Calculated properties

| Crystal | Symmetry | Functional | Calculated mBJ band gap indirectness (E_dir − E_g) [eV] |
|---|---|---|---|
| BaYAuTe₃ | Cmcm | mBJ | 0.25 |